wurtzite aluminium nitride, Mg substituting for Al paired with S substituting for N ($\mathrm{Mg_{Al}}$–$\mathrm{S_{N}}$), charge +1, spin 1/2, about Cs symmetry, nucleus: N with 4 Al at 1.86 to 1.90 Å, 2.96 Å from the atom with the most spin, mean of 2 alike; r2SCAN on HSE06 geometries (remark: in a test radical the isotropic part was over 25% off the all-electron value); a$_{iso}$(¹⁴N): 1.54 MHz; dipolar hyperfine coupling T of ¹⁴N (A∥ = A$_{iso}$ + 2T): 1.88 MHz
c-boron nitride, Cr substituting for B ($\mathrm{Cr_{B}}$), charge 0, spin 3/2, about C2v symmetry, nucleus: N with 3 B at 1.53 Å and 1 Cr at 1.82 Å, 1.82 Å from the atom with the most spin, mean of 2 alike; DD-PBE0 on HSE06 geometries; a$_{iso}$(¹⁴N): -3.67 MHz; dipolar hyperfine coupling T of ¹⁴N (A∥ = A$_{iso}$ + 2T): -0.69 MHz; e²Qq/h (¹⁴N): -1.11 MHz; Voronoi atomic spin population ρ: 0.006 electrons